First-principles data

r2SCAN on HSE06 geometries predicts that the ($\mathrm{Sc_{Al}}$–$\mathrm{N_{i}}$) defect complex in wurtzite aluminum nitride (P6$_3$mc) (charge 0, spin 1/2, about Cs symmetry, nucleus: N with 1 N at 1.34 Å, 2 Al at 1.81 to 2.03 Å and 1 Sc at 2.08 Å, part of the defect and with the most spin, mean of 2 alike) has a quadrupolar coupling constant C$_Q$ for nitrogen-14 of -4.09 MHz and a Voronoi spin population of the atom of 0.399 electrons. PBEsol on HSE06 geometries predicts that C on B's site next to C on B's site in BN (F-43m) (charge +1, spin 1/2, about Cs symmetry, nucleus: N with 1 C at 1.42 Å and 2 B at 1.53 Å, 2.09 Å from the atom with the most spin) (remark: the sign means little, as η is near 1) has a quadrupolar coupling constant C$_Q$ for nitrogen-14 of 3.07 MHz.